Calculated properties

[DFT-PBEsol] ordered LaRu₃Si₀.₅Ge₁.₅ (space group P-6m2, #187): average volume per atom = 17 Å³/atom
[DFT-PBEsol] V₄CN₃ (space group Pm-3m, #221): average volume per atom = 9 Å³/atom
[DFT-PBE] Pt₄Zn₃Sn₃ (space group P2/m, #10): average volume per atom = 19 Å³/atom
[DFT-PBEsol] Ba₂MnVO₆ (space group Pmm2, #25), +1.5% (001) biaxial strain: average volume per atom = 12 Å³/atom